First-principles data

C₁₂H₈AgN₅O₃ (C2), at 1.5 GPa by SOGGA11 → computed band gap 1.36 eV
C$_{3}$H$_{5}$N$_{9}$ (P-1), -1.5% biaxial strain in the (001) plane by HSE06+D3 → computed band gap 4.65 eV
SnPb$_{3}$Se$_{2}$Te$_{2}$ (P4mm) by MS0 → computed band gap 0.42 eV
RuNi (Pm-3m) by mBEEF → computed band gap 0.00 eV
wurtzite CdSe, +2.4% uniaxial strain along [1-100] by mBJ → computed band gap 1.91 eV [expt.: unstrained CdSe (hexagonal, P63mc): band gap 1.7 eV]
Pd$_{4}$Au (I4/mmm) by DFT-HSE06 → computed band gap 0.00 eV
C$_{20}$H$_{28}$Br$_{2}$O$_{4}$ (P2$_{1}$/c), at 4 GPa by r2SCAN+D3(BJ) → computed band gap 3.90 eV
tetragonal MnKF$_{3}$ (I4/mcm), +3% uniaxial strain along [001] by DFT (LDA) (remark: not the ground state) → computed band gap 0.78 eV